Computed values

| formula | symmetry | method | result |
|---|---|---|---|
| CaNi2Si2N | #139 | DFT-HSE06 | density of states N(E) averaged over approximately EF ± 0.2 eV 0.232 states/eV per atom; Hill shear modulus 51.73 GPa; Young's modulus E in the Hill approximation 138.3 GPa; c11 149.2 GPa; c12 114.9 GPa; c13 130.0 GPa |
| In4GeBi2S | I-42m | SCAN+rVV10 | cell volume per atom 32.2 A^3/atom |